First-principles data

formula, symmetry, case, functional, remark, electron affinity χ [eV]
beta-AgGaO2(100) surface, -, 5.5 Å slab, SCAN+rVV10, -, 5.1
Ca2PtO4(100) surface, Pbam, 14.3 Å slab, hybrid DFT (HSE06), -, 3.6
Ni2PtF8(100) surface, C2/m, 9.2 Å slab, hybrid DFT (HSE06), not the ground state, 4.7
Rb2PBr5(100) surface, I4mm, 11.6 Å slab, mBEEF, -, 3.5
Ca2CdI6, C2/m, "sheet, 2 layers", DFT-LDA, -, 4.3
MgBeZn2O4(100) surface, I-42m, 11.0 Å slab, DFT (PBEsol), -, 5.4
LuO2(010) surface, C2/m, 5.3 Å slab, DFT (r2SCAN), -, 1.5
ordered Mg0.5Zn0.5S(010) surface, Pnma, 9.1 Å slab, DFT-LDA, -, 3.9